{"formula": "Pd₂Pb", "sg": "P6₃/mmc", "xc": "r²SCAN", "compression modulus [GPa]": 129}
{"formula": "FeNi₅", "sg": "Cmmm", "xc": "EAM (force field)", "compression modulus [GPa]": 167}
{"formula": "Ca3STe2", "sg": "P-3m1", "xc": "HSE", "compression modulus [GPa]": 45}
{"formula": "NiPtBi₂O₈", "sg": "P2/m", "xc": "PET-OMat-S (machine-learned potential)", "compression modulus [GPa]": 138}
{"formula": "Pd₄NiCuSn₂", "sg": "Pmmm", "xc": "HISS", "compression modulus [GPa]": 158}
{"formula": "Co₅Ti₆", "sg": "Immm", "case": "at the lattice parameters of Co₅Al₆", "xc": "r²SCAN", "compression modulus [GPa]": 253}
{"formula": "MnPd2Al4", "sg": "R-3m", "xc": "SevenNet-0 (machine-learned potential)", "compression modulus [GPa]": 117}
{"formula": "RuH3", "sg": "Pm-3m", "xc": "r²SCAN", "compression modulus [GPa]": 243}
{"formula": "TiIrGe", "sg": "P6̄2m", "xc": "MACE-MPA-0 (machine-learned potential)", "compression modulus [GPa]": 208}
{"formula": "Pt₂Zr₂O", "sg": "P4/mmm", "xc": "r²SCAN", "compression modulus [GPa]": 193}
{"formula": "Ti2Pd2Co2ZnAl", "sg": "P-4m2", "xc": "GGA-PBEsol", "compression modulus [GPa]": 187}
{"formula": "Ag₂TiN₂", "sg": "P3̄m1", "xc": "r²SCAN", "compression modulus [GPa]": 158}
{"formula": "Hf3Co4Al", "sg": "R-3m", "xc": "GGA-PBEsol", "compression modulus [GPa]": 172}
{"formula": "C₄Cl₃CoO₄Ge", "sg": "R3", "xc": "PET-OMAD-S+D3(BJ) (machine-learned potential)", "compression modulus [GPa]": 8}
{"formula": "Sr₂ScInTe₄", "sg": "P2/m", "xc": "GGA-PBEsol", "compression modulus [GPa]": 38}
{"formula": "CP₂OSe₂", "sg": "P2₁2₁2₁", "xc": "rev-vdW-DF2", "compression modulus [GPa]": 9}
{"formula": "Ir₂PtPd", "sg": "P4/mmm", "xc": "SevenNet-l3i5 (machine-learned potential)", "compression modulus [GPa]": 269}
{"formula": "W₄Cr₉", "sg": "R3̄m", "xc": "GGA-PBEsol", "compression modulus [GPa]": 294}
{"formula": "Nb₄Co₃PtSi₈", "sg": "I4̄2m", "xc": "PET-OMat-S (machine-learned potential)", "compression modulus [GPa]": 164}
{"formula": "ordered ScRh₂Sn₀.₅Ge₀.₅", "sg": "P4/nmm", "xc": "PET-OMat-S (machine-learned potential)", "compression modulus [GPa]": 159}
{"formula": "PtAg2CuSn2", "sg": "Immm", "xc": "SevenNet-l3i5 (machine-learned potential)", "compression modulus [GPa]": 77}
{"formula": "CsAgO", "sg": "I4/mmm", "xc": "r²SCAN", "compression modulus [GPa]": 25}
{"formula": "Gd3Cd7", "sg": "Cmmm", "xc": "r²SCAN", "compression modulus [GPa]": 58}
{"formula": "ScNiC2", "sg": "Amm2", "xc": "GGA-PBEsol", "compression modulus [GPa]": 186}